Computed values

Pca2_1 ZrO$_2$ (010) slab in vacuum (6 cation layers), polar axis c, 2×1 cell, bare, doped with 1 Ge for Zr per 54 Å² cell, dopants in the second cation layer | PBEsol on r2SCAN+rVV10 geometries (remark: not checked against measurements) | E$_{sol}$ (from rutile GeO$_2$, releasing m-ZrO$_2$) -0.077 eV per Ge | vacuum-level step change ΔΔE_vac (doped minus undoped, dopant side minus opposite side) -0.26 eV
amorphous indium gallium zinc oxide with an atomic ratio of In:Ga:Zn = 1:4:1, Ga atom (bonded to 4 O; to 5 O without the defect; 2.46 Å from the defect) at interstitial H (charge -1; as a hydroxyl; nearest metals Ga at 2.4 Å, In at 2.4 Å, Ga at 2.5 Å, Zn at 2.6 Å and Ga at 2.7 Å) | DFT (r2SCAN) (remark: such values missed their lab check; a learned potential made the glass; metals trap two of the electrons, and in HSE06 such forms are almost never as stable as charge +1) | C_Q(⁷¹Ga) 15.7 MHz | EFG tensor asymmetry 0.59
the reaction CH3NCH2* → CH3NCH* + H* on Si-terminated Mo5Si3(110) | RPBE//rev-vdW-DF2 (remark: not checked against measurements) | surface reaction energy ΔE, each adsorbate in its own cell 0.13 eV
splitting of surface-bound Si$_3$H$_8$ into surface-bound SiH$_3$SiH$_2$SiH$_2$ and one hydrogen adatom on the Si termination of C54-TiSi$_2$(111) precovered with C$_6$H$_6$ at an areal density of 1.7 nm⁻², 1.82 nm² cell | harmonic transition-state theory on rev-vdW-DF2 (remark: this method missed its lab check on clean surfaces' barriers; an adsorbed state may be short-lived; the saddle is mainly another motion than the bond's breaking; may be too fast, as any rise to the separated fragments isn't counted) | log10 of the reverse rate coefficient in s⁻¹ per surface site at 300 °C, for unit coverages of the reacting species 8.7
diamond-cubic Ge (Fd-3m, cubic), C-vacancy complex ($\mathrm{C_{Ge}}$–$\mathrm{V_{Ge}}$), at the measured lattice, charge -2, spin 1, about Cs symmetry, nucleus: Ge with 1 C at 1.99 Å and 3 Ge at 2.48 to 2.51 Å, 1.99 Å from the atom with the most spin, mean of 3 alike | DD-PBE0 on HSE06 geometries | spin density integrated over the atom's Voronoi cell -0.001 electrons
aqueous cleavage of the Si-O bond of Si(C(CH3)3)(CH3)2-OSiH3 (a cluster model of a silylated oxide or low-k film) by water (helped by H3PO4), 3 further explicit waters, etchant at 1 mol/L, direct path with no adduct | PBE0-D3(BJ)/SMD//B3LYP-D4 (remark: this method missed its lab check; the change with temperature is unreliable) | log10 of the Eyring rate constant per bond (s⁻¹) at 80 °C and 1 M etchant -7.5 | log10 of the Eyring rate constant per bond (s⁻¹) at 160 °C and 1 M etchant -5.6
α-quartz GeO2 (P3121), Er on Ge's site | hybrid DFT (HSE06) (remark: this charge state isn't settled) | r$_{min}$(Er–O), charge state q = +3 1.99 Å | distance of the Er atom from the lattice site, charge +3 2.18 Å | r$_{min}$(Er–O), charge state q = +2 2.03 Å | distance of the Er atom from the lattice site, charge +2 1.88 Å | r$_{min}$(Er–O), charge state q = +1 2.04 Å | distance of the Er atom from the lattice site, charge +1 1.46 Å
Si(111):H (1 H per top Si), etch step (*Si)3Si(CH3) + HF(g) → (*Si)2SiF(CH3) + *SiH (HF breaking the Si-Si back bond), 1.15 nm² cell | transition-state theory on rev-vdW-DF2//r2SCAN+rVV10 (remark: r2SCAN+rVV10 missed its lab check on barriers; a lower path may exist) | log10(r/s⁻¹) for barrier crossing per vacant site from the gas at 1 Torr and 25 °C -24.9 | log10(r/s⁻¹) for barrier crossing per vacant site from the gas at 1 Torr and 250 °C -12.9 | log10(r/s⁻¹) for barrier crossing per vacant site from the gas at 1 Torr and 600 °C -6.5 | log10(k/s⁻¹) for barrier crossing from the adsorbed state at 25 °C -18.7